compound; space group; system; theory; remark; result
Ni3Cu; C2/m; -; LDA; -; net magnetic moment μ 0.4 μB/atom
LaYH6O6; P-6; neutral interstitial O (O_i), 28-atom supercell, referenced to the pure elements; r2SCAN; -; E_f 0.6 eV
SnSi3; C2/m; (1 1 0)-oriented surface, 11.6 Å slab, dangling bonds saturated with H; PBE0@PBE; -; calculated lowest direct bandgap 3.066 eV
W2SeTe3; C2/m; sheet, 2 layers; rev-vdW-DF2; -; calculated lowest direct bandgap 1.060 eV
In4Se3S; Cm; 2D sheet, 1 ML; HSE06@PBE; -; calculated bandgap 2.4 eV
L10 NiFe; P4/mmm; (101) surface, 16.5 Å film; PBE; -; γ_surf 2.1 J/m^2
CuSnO2; P4mm; 2D sheet, 3-layer stack; LDA; -; cleaving energy 0.2 J/m^2
Na2CdSnSe4; C2/m; (0 1 0)-oriented surface, 6.0 Å thick film; PBE0@PBE; -; calculated lowest direct bandgap 2.321 eV
NbO2; P63/mmc; sheet, 3 layers; LDA (VWN); -; density of states N(E) averaged over approximately EF ± 0.2 eV 0.723 states/eV per atom
indium(III) bromide; C2/m; 2D sheet, 2-layer stack; PBE+D3(BJ); doubtful; orientationally averaged effective hole mass (harmonic average) 2.377 m0
RuPdNiSi6; I4mm; (1 0 0)-oriented surface, 3.9 Å thick film; PBE; -; calculated bandgap 0.0 eV
BiSbI6; R3; sheet, 1 layer; revPBE+D3; -; conduction-band effective mass 0.42 m0